Simulation summary

compound, space group, system, theory, remark, result
α-cristobalite SiO₂(101) with a single-silanol density of 4.9 nm⁻², -, "band of the Si-O stretch of O bonded to Hf and Si (mixed with the Hf-O stretch of O bonded to Hf and Si; one mode per cell) at the reacting site after the step Hf-O-H* + Zr(NMe2)4 → Hf-O-Zr(NMe2)3* + HNMe2 (earlier: HfCl4 binds at O-H and loses Cl as HCl, then H2O replaces the grafted group's Cl with OH, releasing HCl (three times)), 1.6 nm² per periodic cell", r2SCAN+rVV10, the product may have lower forms, average length of the bonds undergoing the stretching vibration 1.609 Å; Cartesian force constant of the bonded pair projected onto the bond axis 26.0 eV/Å²; band composition (share of the assigned motion) 51 %
monoclinic HfO2, P21/c, "interstitial Fe, net spin 3 μB at charge +1 and 2 μB at charge 0", HISS, -, configuration-coordinate difference ΔQ between the q = +1 and q = 0 equilibrium geometries 8.59 amu^½ Å; maximum displacement of any atom between the q = +1 and q = 0 geometries 1.05 Å
layer of O adatoms on Ni/Si-terminated NiSi(010), -, "cell axes b < a < c, 5.2 O per square nanometre", r2SCAN+rVV10 on rescaled rev-vdW-DF2 geometries, the same calculation in rev-vdW-DF2 missed its lab check on pure metals, "integral adsorption energy per O atom relative to gaseous H₂O − H₂, negative if exothermic -1.35 eV"
polar orthorhombic (Pca21) HfO₂ with Sc on 9.38% of the cation sites and V on 9.38% of the cation sites, -, "σ = 0, Hf₂₆Sc₃V₃O₆₄ SQS (one configuration), monodomain, direction 1 = longest axis, direction 3 = +P defined from the fluorite structure", DFT-PBEsol, not checked against measurements; functionals disagree widely, "d33,f of a substrate-clamped film along the c axis -4.54 pm/V"
WN, Pm3̄m, "Hf_W defect, element-rich limits at μ_i = μ_i(pure element) or where a vacancy formation energy reaches zero, other compounds neglected", DFT-r2SCAN, not checked against measurements, heat of solution of bulk hafnium at the W-rich limit -1.11 eV; heat of solution of bulk hafnium at the N-rich limit -2.07 eV
oxidation by aqueous H₂O₂ plus NH₃ of the Si-Si back bond of SiHF-Si on an edge of an H-capped Si10 cluster ((100) model), -, "stepwise oxidation mechanism, with 3 additional explicit waters, etchant as a preformed complex at 1 M", LC-ωPBE-D3(BJ)/SMD//B3LYP-D4, this method missed its lab check, "G(reactant complex) − G(separated reactants) at 25 °C 25.8 kJ/mol; G(adduct intermediate) − G(separated reactants) at 25 °C 3.9 kJ/mol; Gibbs free energy of TS2 (Si–O formation, Si–Si and O–O cleavage, H transfer) relative to the separated reactants at 25 °C 42.8 kJ/mol; product-complex free energy at 25 °C, referenced to the free reactants -495.5 kJ/mol"
a-In–Ga–Zn–O with cation ratio In:Ga:Zn = 1:1:4, -, "Ga atom (bonded to 4 O and 1 H; to 5 O without the defect; 1.88 Å from the defect) at an O vacancy holding one H (charge +1; as H on metal; the missing O was bonded to 2 Ga and 2 Zn; nearest metals Ga at 1.8 Å, Ga at 1.9 Å, Zn at 2.5 Å, Zn at 2.7 Å and Zn at 3.3 Å)", HSE06 on r2SCAN geometries, such values missed their lab check; a learned potential made the glass; includes a lasting rearrangement of the glass, NQCC C_Q for Ga-71 17.9 MHz
splitting of the Ge-Ge bond by HF under aqueous conditions in the Ge(GeH₃)(OH)₂-GeH₃ cluster representing germanium, -, "1 further explicit water, etchant at 1 mol/L, an alternative to the lowest path found, direct path with no adduct", PBE0-D3(BJ)/SMD//B3LYP-D4, this method missed its lab check; ωB97M-V's barriers for Ge and SiGe are far above those from measured etch rates, "overall free-energy barrier ΔG‡ (25 °C, largest climb from the reactants or any earlier minimum) 188.3 kJ/mol"